Simulation summary

Task: estimate the DFT-PBEsol result for Sr<sub>2</sub>InNbO<sub>6</sub> (strontium indium niobium oxide) [P4/mmm, #123] (remark: doubtful: the gap is so narrow that the bands may be crossed or inverted).
Answer: theoretical E<sub>gap</sub> 0.14 eV

Q: What does PBE+U give for K<sub>2</sub>Fe<sub>2</sub>As<sub>2</sub>O<sub>9</sub> [P-1, #2]?
A: The enthalpy of formation is -1.86 eV per atom.

Q: What does DFT-PBEsol give for Ti2AlO4 [Fd-3m] (at 9 GPa)?
A: The atomic volume is 9.7 Å^3/atom.

Task: estimate the DFT-r2SCAN result for InPtZn [Imma].
Answer: mean density of states in a window of roughly ±0.2 eV centred on E<sub>F</sub> 0.288 states/eV per atom

Q: What does DFT (LDA) give for Al2O3 [R3m] (remark: doubtful: it includes the strain energy of another functional's geometry)?
A: The energy difference ΔE with respect to the Pna21 phase is 72.51 meV/atom.

Q: What does rev-vdW-DF2 give for ScGe<sub>2</sub>SbTe<sub>5</sub> [P3m1, #156]?
A: The atomic volume is 29.2 Å^3/atom.

Task: estimate the WC result for Ca<sub>2</sub>P (calcium phosphide) [R-3m, #166] (biaxially strained by -1.5% in the (0001) plane, cell otherwise fixed).
Answer: mean density of states in a window of roughly ±0.2 eV centred on E<sub>F</sub> 0.596 states/eV per atom and average Fermi velocity 3.003 10⁵ m/s

Q: What does r2SCAN0 give for SnPtS<sub>2</sub>Se<sub>2</sub> [Pm, #6]?
A: The theoretical smallest valence-to-conduction band gap at the same k-point is 1.874 eV.

Task: estimate the revPBE result for chalcopyrite lithium indium ditelluride.
Answer: atomic volume 35.1 Å^3/atom

Q: What does DFT-PBE give for ZnV<sub>2</sub>Se<sub>4</sub> (zinc vanadium selenide) [Fd-3m, #227] (remark: doubtful)?
A: The mean density of states in a window of roughly ±0.4 eV centred on E<sub>F</sub> is 0.758 states/eV per atom and the spin polarization near the Fermi level is 96.98 %.

Q: What does DFT-PBEsol give for La<sub>2</sub>ScAlO<sub>6</sub> (lanthanum scandium aluminum oxide) [I4/m, #87] (+0.8% isotropic strain within the (001) plane)?
A: The atomic volume is 12.0 Å^3/atom.

Task: estimate the DFT-PBE result for Co<sub>2</sub>WMoO<sub>8</sub> (cobalt tungsten molybdenum oxide) [P2, #3] (-2.4% uniaxial deformation along [100]).
Answer: maximum first-shell bond length around molybdenum 2.159 angstrom and average lateral strain 0.753 %